Calculated properties

beta-Si3N4, Y-for-Si substitution (Y_Si) | DFT-HSE06 (remark: the carriers may be the host's own; a charge may not be stable; the host's gap may be too narrow; not checked against measurements) | transition level (−3/−1) above Ev 5.63 eV | transition level (−3/−1) below Ec 0.14 eV
AlSb in F-43m, Ir on Al's site | G0W0@r2SCAN + r2SCAN+rVV10 relaxation energies (remark: spin-orbit coupling matters here, and is left out; less sure for a partly filled d or f shell; not converged with the cell's size; not checked against measurements) | donor level (0/+1) above Ev 0.70 eV | acceptor level (−1/0) above Ev 1.08 eV
cubic GaAl3P4 in #215, Nb-for-Ga substitution (Nb_Ga), chemically ordered alloy | DD-RSH-CAM (remark: less sure for a partly filled d or f shell; a charge may not be stable) | acceptor level (−1/0) above Ev 2.46 eV | acceptor level (−1/0) below Ec 0.00 eV
GaAlSb2 in P-4m2, P on Al's site, an ordered alloy | G0W0@r2SCAN + r2SCAN+rVV10 relaxation energies (remark: spin-orbit coupling matters here, and is left out; not converged with the cell's size; not checked against measurements) | double donor level (+1/+2) above Ev 0.36 eV | donor level (0/+1) above Ev 0.74 eV
molybdenum interstitial in amorphous GeSe, most stable site in each amorphous cell, cell-averaged | HSE06 on r2SCAN geometries (remark: not checked against measurements; a learned potential made the glass; charge or spin leaves the guest in some cells; inside a band) | transition level (+4/+5) above Ev -0.21 eV | transition level (+3/+4) above Ev -0.01 eV
β-Ga2O3 in C2/m, N on O's site next to a vacancy of O, on the O site with 4 Ga neighbours at a mean 2.01 Å and the O site with 3 Ga neighbours at a mean 1.87 Å, net spin 0 μB at charge +3 and 1 μB at charge +2 | HISS (remark: the pair isn't bound at some charges; this method missed its lab check) | triple donor level (+2/+3) above Ev 1.50 eV | triple donor level (+2/+3) below Ec 3.89 eV
hexagonal La2O3, C-for-O substitution (C_O), μ_tot(q = +5) = 1 μB, μ_tot(q = +4) = 0 μB, q = +5 in a metastable atomic configuration | HISS (remark: it has rearranged away from the named sites; one charge is never the lowest (negative U); an unsure charge correction; the host itself traps this carrier about as well; this method missed its lab check) | transition level (+4/+5) above Ev 1.03 eV | transition level (+4/+5) below Ec 4.86 eV
GaP, Pd-for-Ga substitution (Pd_Ga), N↑ − N↓ equivalent to 2 μB at q = +1 and 3 μB at q = 0 | DFT-r2SCAN (remark: the spin is unsure; this method missed its lab check) | donor level (0/+1) above Ev 0.10 eV | donor level (0/+1) below Ec 1.75 eV
InGaZnO4 in P2/m, N on O's site next to a vacancy of Zn, with its cations ordered, on the O site with 2 Ga + 2 Zn neighbours at a mean 1.99 Å, net spin 2 μB at charge +1 and 1 μB at charge 0 | DFT-HSE06 (remark: one charge is never the lowest (negative U)) | donor level (0/+1) above Ev 2.33 eV | donor level (0/+1) below Ec 0.69 eV
rhombohedral BaTiO3, Pt-for-Ba substitution (Pt_Ba) | DD-RSH-CAM (remark: spin-orbit coupling matters here, and is left out; less sure for a partly filled d or f shell; an unsure finite-size correction; the carriers may be the host's own; a charge may not be stable) | transition level (+5/+6) above Ev 0.98 eV | transition level (+5/+6) below Ec 4.22 eV
α-quartz SiO2 in #154, P-for-Si substitution paired with H at an interstitial site (P_Si–H_i), N↑ − N↓ equivalent to 0 μB at q = 0 and 1 μB at q = -1 | HISS (remark: one charge is never the lowest (negative U); this method missed its lab check) | acceptor level (−1/0) above Ev 8.23 eV | acceptor level (−1/0) below Ec 0.74 eV
monoclinic YAl3N4 in #8, Pd-for-Y substitution (Pd_Y), chemically ordered alloy | DD-RSH-CAM (remark: less sure for a partly filled d or f shell) | transition level (+1/+3) above Ev 0.97 eV | transition level (+1/+3) below Ec 3.29 eV | donor level (0/+1) above Ev 1.38 eV | donor level (0/+1) below Ec 2.88 eV | acceptor level (−1/0) above Ev 2.22 eV | acceptor level (−1/0) below Ec 2.04 eV
HfZrO4 in #4, Pd at an interstitial site (Pd_i), chemically ordered alloy | DD-RSH-CAM (remark: a lower state may be missing; less sure for a partly filled d or f shell; this method missed its lab check) | transition level (+2/+4) above Ev 1.80 eV | transition level (+2/+4) below Ec 4.92 eV | double donor level (+1/+2) above Ev 3.06 eV | double donor level (+1/+2) below Ec 3.66 eV | donor level (0/+1) above Ev 3.77 eV | donor level (0/+1) below Ec 2.95 eV
hexagonal BN, C-for-N substitution (C_N), N↑ − N↓ equivalent to 1 μB at q = 0 and 0 μB at q = -1 | DFT-r2SCAN (remark: this method missed its lab check) | acceptor level (−1/0) above Ev 1.92 eV | acceptor level (−1/0) below Ec 2.86 eV
AlN, Ga-for-Al substitution paired with a missing Al atom (Ga_Al–v_Al), N↑ − N↓ equivalent to 2 μB at q = -1 and 1 μB at q = -2 | HISS (remark: this method missed its lab check) | double acceptor level (−2/−1) above Ev 2.87 eV | double acceptor level (−2/−1) below Ec 3.75 eV
ZnTe, As at an interstitial site (As_i) | DFT-HSE06 (remark: a lower state may be missing; spin-orbit coupling matters here, and is left out; this method missed its lab check) | transition level (−1/+1) above Ev 1.10 eV | transition level (−1/+1) below Ec 1.22 eV
rhombohedral YOF in R-3m, Nb on Y's site | DD-RSH-CAM (remark: less sure for a partly filled d or f shell; the host's gap may be too wide) | double donor level (+1/+2) above Ev 4.88 eV | double donor level (+1/+2) below Ec 3.64 eV | donor level (0/+1) above Ev 5.37 eV | donor level (0/+1) below Ec 3.16 eV
OH on S's site in free-standing monolayer MoSSe (Janus 2H) | dielectric-dependent range-separated hybrid r2SCAN (remark: depends on the cell's size; a charge is only barely stable; such values missed their lab check) | acceptor level (−1/0) above Ev 2.46 eV | acceptor level (−1/0) below Ec 0.14 eV | (0/-1) transition level referenced to vacuum -3.88 eV
orthorhombic MgZnO2 in #26, Bi-for-Zn substitution (Bi_Zn), chemically ordered alloy | G0W0@r2SCAN + r2SCAN relaxation energies (remark: spin-orbit coupling matters here, and is left out; a charge may not be stable; an unsure finite-size correction; the host's gap may be too narrow; not converged with the cell's size; not checked against measurements) | triple donor level (+2/+3) above Ev 0.38 eV
Ge, Sn–vacancy pair (Sn_Ge–v_Ge), most favourable atomic arrangement for each defect charge | DFT-HSE06 | double acceptor level (−2/−1) above Ev 0.30 eV | dε(-1/-2)/dP, referenced to the VBM 6 meV/GPa | pressure coefficient of the energy separation from the (-1/-2) level up to the CBM 45 meV/GPa
cubic SrTiO3 in Pm-3m, Ga on Ti's site | DFT-HSE06 (remark: the host's gap is unsure; set by a bond between the host's own atoms, which hardly bind the guest; not checked against measurements) | transition level (−1/+1) above Ev 0.60 eV | transition level (−1/+1) below Ec 2.74 eV
cubic Ga7AlAs8 in #216, K-for-Ga substitution (K_Ga), ordered-alloy host, Wyckoff position 24g, coordinated by 4 As atoms (mean bond length 2.46 Å) | r2SCAN with HSE06 band edges (remark: spin-orbit coupling matters here, and is left out) | double acceptor level (−2/−1) above Ev 0.87 eV | double acceptor level (−2/−1) below Ec 0.61 eV
2H-MoSe2, Au-for-Mo substitution (Au_Mo) | G0W0@r2SCAN + r2SCAN+rVV10 relaxation energies (remark: spin-orbit coupling matters here, and is left out; less sure for a partly filled d or f shell; not converged with the cell's size; not checked against measurements) | donor level (0/+1) above Ev 0.16 eV
lanthanum interstitial in amorphous CaMgSi2O6, most stable site in each amorphous cell, cell-averaged | r2SCAN+rVV10 on r2SCAN geometries (remark: not checked against measurements; a learned potential made the glass) | transition level (+1/+3) above Ev 3.12 eV
ferroelectric orthorhombic HfO2, Si-for-Hf substitution (Si_Hf), μ_tot(q = 0) = 0 μB, μ_tot(q = -1) = 1 μB, q = 0 in a metastable atomic configuration | DFT-HSE06 | acceptor level (−1/0) above Ev 4.95 eV | acceptor level (−1/0) below Ec 1.14 eV
rhombohedral Bi2Se3 in R-3m, Au on Bi's site | r2SCAN+rVV10 with HSE06 band edges (remark: spin-orbit coupling matters here, and is left out; less sure for a partly filled d or f shell; a charge may not be stable; this method missed its lab check) | transition level (0/+2) above Ev 0.22 eV | transition level (0/+2) below Ec 0.59 eV
Dy2O3 in Ia-3, Au substitutional on Dy, Wyckoff position 24d, coordinated by 6 O at an average distance of 2.28 Å | r2SCAN with HSE06 band edges (remark: spin-orbit coupling matters here, and is left out; less sure for a partly filled d or f shell; an unsure finite-size correction; may be too deep; the host's gap may be too narrow) | transition level (−4/−2) above Ev 5.11 eV | transition level (−4/−2) below Ec 0.35 eV
interstitial O in amorphous In-Ga-O with an In/Ga atomic ratio of 1/5, at a site where it sits at charge 0 as a peroxide ion, one O bonded to Ga at 1.87 and 2.12 Å, the other O to Ga at 1.89 Å | DFT-r2SCAN (remark: a learned potential made the glass; not checked against measurements, and a related check on crystals missed; one site in one model; includes a lasting rearrangement of the glass) | transition level (−2/0) above Ev 0.77 eV
antimonselite (Sb2Se3), Ni at an interstitial site (Ni_i) | DFT-HSE06 (remark: a lower state may be missing; less sure for a partly filled d or f shell; this method missed its lab check) | donor level (0/+1) above Ev 1.26 eV | donor level (0/+1) below Ec 0.18 eV
rhombohedral LaAlO3 in #167, Ta at an interstitial site (Ta_i) | r2SCAN with HSE06 band edges (remark: a lower state may be missing; spin-orbit coupling matters here, and is left out; less sure for a partly filled d or f shell; r2SCAN misplaces the host's 4f levels; a charge may not be stable; the host's gap may be too narrow) | donor level (0/+1) above Ev 4.66 eV | donor level (0/+1) below Ec 0.66 eV | acceptor level (−1/0) above Ev 4.88 eV | acceptor level (−1/0) below Ec 0.44 eV
monoclinic ZrO2, Mn-for-Zr substitution (Mn_Zr), N↑ − N↓ equivalent to 1 μB at q = +2 and 2 μB at q = +1 | DD-r2SCAN (remark: the spin is unsure; may be a broken-symmetry spin state; the host itself traps this carrier about as well) | double donor level (+1/+2) above Ev 0.90 eV | double donor level (+1/+2) below Ec 5.11 eV
cubic Y2O3 in #206, Fe-for-Y substitution (Fe_Y), Y site with O coordination number 6 and average bond distance 2.28 Å, supercell moment 4 μB for charge -1, 3 μB for charge -2, metastable atomic arrangement for charge -1 | DFT-HSE06 | double acceptor level (−2/−1) above Ev 5.17 eV | double acceptor level (−2/−1) below Ec 0.49 eV